Computed values

With r2SCAN, we obtain for La diffusion via vacancies in titanium nitride (Fm$\bar{3}$m) (on Ti's site, paired with a vacancy of Ti) a Q$_{Bader}$(La), lowest-energy state of 1.60 e, a m_La, lowest-energy state of 0 μ_B, a relaxation volume in the lowest-energy state of 14.2 Å³ and a shortest La–N interatomic distance in the most stable configuration of 2.27 Å.
Calculations on La diffusion via vacancies in molybdenum monocarbide (P$\bar{6}$m2) (on Mo's site, paired with a vacancy of Mo) with r2SCAN yield a Bader charge on La at the saddle point of 1.30 e, a μ(La) at the transition state of 0 μ_B, a relaxation volume ΔV$_{rel}$ at the transition state of 13.2 Å³, a nearest lanthanum-carbon distance at the transition state of 2.37 Å and a nearest lanthanum-molybdenum distance at the transition state of 2.96 Å.
With r2SCAN, we obtain for La diffusion via vacancies in dinickel silicide (Pnma) (on Ni's site, paired with a vacancy of Ni, axes b < a < c) a Bader charge on La at the saddle point of 1.15 e, a μ(La) at the transition state of 0 μ_B, a relaxation volume ΔV$_{rel}$ at the transition state of 26.4 Å³, a nearest lanthanum-nickel distance at the transition state of 2.64 Å and a nearest lanthanum-silicon distance at the transition state of 2.67 Å.
With r2SCAN, we obtain for La migration by the vacancy mechanism in RuTi (Pm-3m) (starting from La on Ru's site and a vacancy of Ru, whose lowest pair has La moved to Ti's site) (remark: a structure wasn't relaxed in its final electronic state) a Q$_{Bader}$(La), lowest-energy state of 0.76 e, a m_La, lowest-energy state of 0.08 μ_B, a relaxation volume in the lowest-energy state of 11.8 Å³, a shortest La–Ti interatomic distance in the most stable configuration of 2.67 Å and a shortest La–Ru interatomic distance in the most stable configuration of 2.69 Å.